Calculated properties

Calculations on dicarbonyl(cyclopentadienyl)(ethyl)ruthenium adsorbed on a full inhibitor layer of (dimethylamino)trimethylsilane (bound by SiMe3(NMe2) + H* → SiC3H9* + C2H7N; 2.8 per nm²) on a-SiO₂ with an OH site density of 4.1 sites/nm² (cell footprint 1.45 nm², gas pressure set to 10 Pa) with transition-state theory on rev-vdW-DF2//r²SCAN+rVV10 (remark: not checked against measurements; one patch of a glass that a learned potential made; the slab has a lower form; with estimated vibrations) yield a log10 of the equilibrium fractional coverage of the molecular (non-dissociated) precursor state at 250 °C, ignoring its reactions of -10.2.
With transition-state theory on optB88-vdW//r²SCAN+rVV10, we obtain for the reaction MoCl5 → MoCl4* + Cl* at a full inhibitor layer of pentanenitrile (bound by BuCN → C5H8N* + ½ H2; 2.7 per nm²) on bare W(110) (1.48 nm² cell, gas at 10 Pa) (remark: not checked against measurements; an unconfirmed saddle; the inhibitors move aside, over an unknown barrier; the product can fall back, so it assumes a further step that takes 1 s; with estimated vibrations) a log10 of the net rate per site in s⁻¹ at 250 °C, for this reaction in the absence of competing ones of -0.5, a log10 of the net rate per site in s⁻¹ at 400 °C, for this reaction in the absence of competing ones of -2.3 and a log10 of the net rate per site in s⁻¹ at 550 °C, for this reaction in the absence of competing ones of -4.3.
Calculations on interstitial Cl at the 60° dislocation with Burgers vector b = 1/2⟨110⟩ in cubic rhodium (Rh) in Fm3̄m, cubic (b = 1/2⟨110⟩, ξ ∥ ⟨110⟩, (111) glide plane, defect repeated periodically every 8.0 Å along the line) with DFT (PBEsol) yield a dNN(Cl) at the dislocation core of 2.19 angstrom, a net charge of Cl at the dislocation core from Löwdin population analysis of 0.27 e, a distance from the dislocation core center to the most stable site of 3.8 angstrom and an excess Voronoi cell volume at its preferred segregation site in the solute-free core of 3.6 %.
With r²SCAN with semicore states, we obtain for an O atom (bonded to 1 In and 3 Zn at 1.97 to 2.11 Å) in In-Ga-Zn oxide (amorphous, 5:1:6 metal atomic ratio) (undefected host, quenched structure no. 1) (remark: such values missed their lab check; a learned potential made the glass) a ¹⁷O QCC (C_Q) of 2.15 MHz.